{"compound": "Nb", "space_group": "Im-3m, #229", "system": "-3% [110] uniaxial strain", "method": "PET-OMAD-S (machine-learned potential)", "energy difference ΔE with respect to the unstrained lattice [meV atom⁻¹]": 2.791, "uniaxial stress (+ tensile, − compressive) [GPa]": -1.743}
{"compound": "CdPb2Te3", "space_group": "P-3m1, #164", "method": "GGA-PBEsol", "average volume per atom [Å^3/atom]": 31.2}
{"compound": "TaTiC2", "space_group": "R3m", "method": "GGA-PBEsol", "D(E) averaged from about 0.2 eV below to about 0.2 eV above EF [states/eV per atom]": 0.350, "mean Fermi speed [10⁵ m/s]": 5.013, "intraband plasma frequency ωp (isotropic average) [eV]": 4.401, "ab-plane unscreened plasma frequency [eV]": 4.290, "intraband plasma energy for polarisation parallel to the c axis [eV]": 4.616, "ρ0λ averaged over transport directions [10⁻¹⁶ Ω m²]": 13.60}
{"compound": "Heusler YAu2In", "space_group": "Fm-3m", "method": "PET-OMAD-S (machine-learned potential)", "K0 [GPa]": 100}
{"compound": "CaC2-type YC2", "system": "shear strain of +0.75% between the [001] and [100] directions", "method": "GGA-PBEsol", "lowest zone-centre optic mode frequency (negative when imaginary) [cm-1]": 339.8}
{"compound": "ZnSiN2", "space_group": "R3m, #160", "method": "GGA-PBE", "electron band mass [m0]": 0.24}
{"compound": "Mo2W", "space_group": "P-3m1, #164", "method": "r²SCAN", "resistivity–mean free path product in the basal plane [10⁻¹⁶ Ω m²]": 7.506, "ρ × λ parallel to the c axis [10⁻¹⁶ Ω m²]": 7.093}
{"compound": "Mo2NbTa", "space_group": "Fm-3m, #225", "method": "GGA-PBEsol", "average volume per atom [Å^3/atom]": 16.3}